Calculations on the reaction Al(C2H5)(EtCp)* → Al(C2H5)* + (EtCp)* on Al/Co-terminated CoAl(110) with optB88-vdW//rev-vdW-DF2 (remark: the same calculation in rev-vdW-DF2 missed its lab check; the program warned about an electronic state; the saddle has no imaginary mode on a rigid slab) yield an activation barrier relative to the adsorbed reactant of 0.49 eV.
Calculations on MoOF₂(ads) → MoF₂(ads) + O(ads) on the Mo(111) surface with optB88-vdW//rev-vdW-DF2 (remark: the same calculation in rev-vdW-DF2 missed its lab check) yield an activation barrier relative to the adsorbed reactant of 0.74 eV.
With r2SCAN+rVV10//rev-vdW-DF2, we obtain for the reaction BC* → B* + C* on Ni/Si-terminated NiSi(111) (remark: the same calculation in rev-vdW-DF2 missed its lab check) an activation barrier relative to the adsorbed reactant of 1.36 eV.
With r2SCAN+rVV10//rev-vdW-DF2, we obtain for the reaction Ru(cyclo[CH2CHCHCHCHCH])* → Ru* + cyclo[CH2CHCHCHCHCH]* on Ru(10-15) (remark: the same calculation in rev-vdW-DF2 missed its lab check; DFT didn't follow the whole path) an activation barrier relative to the adsorbed reactant of 1.23 eV.
Calculations on the reaction Me-amd* → CH3NC(CH3)NCH2* + H* on Al/Rh-terminated RhAl(110) (Me-amd: N,N'-dimethylacetamidinate) with RPBE//rev-vdW-DF2 yield an activation barrier relative to the adsorbed reactant of 0.91 eV.
Calculations on the formation of 2 CH₃* from adsorbed C₂H₆ on the Si-terminated (011) facet of IrSi (axis lengths c > a > b) with rev-vdW-DF2 (remark: this method missed its lab check) yield an activation barrier relative to the adsorbed reactant of 2.16 eV and a transition-state energy referenced to the vapor-phase reactant of 1.91 eV.
With optB88-vdW//rev-vdW-DF2, we obtain for the splitting of SiCl₂N(CH₃)₂* into N(CH₃)₂* and SiCl₂* on the tetragonal WSi₂(112) surface with silicon as the outermost layer (remark: the same calculation in rev-vdW-DF2 missed its lab check) an activation barrier relative to the adsorbed reactant of 0.28 eV.
With RPBE//rev-vdW-DF2, we obtain for decomposition of adsorbed CH₃CH(CH₃)NC(CH₃)NC(CH)CH₃ to adsorbed CH₃CH(CH₃)NC(CH₃)N and adsorbed CH₃CCH on Co/Si-terminated CoSi(100) an activation barrier relative to the adsorbed reactant of 0.45 eV.
Calculations on the reaction AlCpCl2* → AlCpCl* + Cl* on Al-terminated Al3Ta(110) with rev-vdW-DF2 (remark: this method missed its lab check; the top lies below the separated reactants or products) yield an activation barrier relative to the adsorbed reactant of 0.46 eV and a transition-state energy referenced to the vapor-phase reactant of -2.00 eV.
With optB88-vdW//rev-vdW-DF2, we obtain for the reaction Ti(NH)Br2* → TiBr2* + NH* on N/Ti-terminated TiN(100) (remark: the same calculation in rev-vdW-DF2 missed its lab check; the saddle has no imaginary mode on a rigid slab; the barrier may be too low, as DFT didn't follow the whole path) an activation barrier relative to the adsorbed reactant of 2.62 eV.
Calculations on CCHCHC* → 2 CHC* on Si-terminated NbSi₂(10-12) with r2SCAN+rVV10//rev-vdW-DF2 (remark: the same calculation in rev-vdW-DF2 missed its lab check) yield an activation barrier relative to the adsorbed reactant of 1.69 eV.
Calculations on OH* → H* + O* on Pt(111) with rev-vdW-DF2 (remark: this method missed its lab check) yield an activation barrier relative to the adsorbed reactant of 0.99 eV.
Calculations on scission of surface-bound Ir(CH₂CHCH₂)(CH₂CCH₂) into surface-bound Ir(CH₂CHCH₂) and CH₂CCH₂ on Ir(211) with optB88-vdW//rev-vdW-DF2 (remark: the same calculation in rev-vdW-DF2 missed its lab check) yield an activation barrier relative to the adsorbed reactant of 0.72 eV.
With RPBE//rev-vdW-DF2, we obtain for the reaction Al(N(CH3)2)(acac)* → Al(acac)* + N(CH3)2* on Al-terminated θ-CuAl2(001) (acac: acetylacetonate) an activation barrier relative to the adsorbed reactant of 1.23 eV.
Calculations on the dissociation step C2(a) → 2 C(a) on NiSi₂(111) with an outermost Si layer with rev-vdW-DF2 (remark: this method missed its lab check; the surface itself rearranges; a much lower path may exist) yield an activation barrier relative to the adsorbed reactant of 2.83 eV.
Calculations on the dissociation of adsorbed CHCHC into adsorbed C₂H₂ and adsorbed atomic carbon on the Si-terminated (111) surface of C54 TiSi₂ with optB88-vdW//rev-vdW-DF2 (remark: the same calculation in rev-vdW-DF2 missed its lab check; the saddle has no imaginary mode on a rigid slab) yield an activation barrier relative to the adsorbed reactant of 1.17 eV.